DFT results

At the DFT (r2SCAN) level, CaSnN2 [No. 166] shows a theoretical density of 5.94 g/cm³, an E_compound − E_competing phases of -85 meV atom⁻¹ and an E_coh of 4.33 eV per atom. At the DFT code (PBEsol) level, Ge: the Ge(001) surface with 3 O and 1 P added, structure 87425c shows an E − E_initial of -4.54 eV. According to r²SCAN+U, La2MgNiO6 [No. 148] has a theoretical density of 6.65 g/cm³ and an E_compound − E_competing phases of -9 meV atom⁻¹. According to DFT (PBEsol), a 1.4 µm layer of doped (1 × 10¹⁵/cm³) Ga2AsP has a mixing energy relative to the binary end members of 8.4 meV atom⁻¹. According to VASP (PBE), AlIn3As4 on GaAs at −0.5% strain, cation first (remark: positive if it keeps its carrier in the second material) has a valence-band lineup of -0.0213 eV and a CB offset of -0.167 eV. According to r²SCAN+rVV10, Cd(ClO3)2 [Fdd2] has a ΔEf of -0.30 eV per atom. At the DFT (r2SCAN) level, Sr2CaTeO6 [I4/m] shows a total magnetic moment per atom of 0.00 Bohr magnetons per atom. According to DFT (r2SCAN), KLaHfO4 [No. 129] has a ΔEf of -3.34 eV per atom.